Compound; Symmetry; Case; Functional; Remark; Result
LiCdSeCl; R3m; at the lattice parameters of LiMgSeCl; rSCAN; -; theoretical bandgap energy 2.06 eV
ZrAsSe; Immm; -; HSE06; without LO-TO splitting; ω_max(Γ) 268 1/cm
TlSbF6; C2/m; (001) in-plane biaxial strain of -1%; PBEsol; -; volume 19.3 Å³ per atom
In2Ga2PSb3; Cm; pressurized to 4.5 GPa; B1WC; -; theoretical lowest direct bandgap 1.052 eV
K2SnSeTe; P21/m; -; HSE06; -; theoretical bandgap energy 1.25 eV
Nb4CN3; P2/m; -; BLYP; -; N(E) within ~0.2 eV of EF 0.375 states/eV per atom
Mg4SnS4Te; R3m; -; r2SCAN; -; theoretical bandgap energy 1.04 eV
Zn2CdHgS3Se; Amm2; (100) in-plane biaxial strain of +1.5%; Stillinger-Weber (force field); -; frequency of the lowest Γ-point optical mode (negative values denote imaginary frequencies) 61.88 1/cm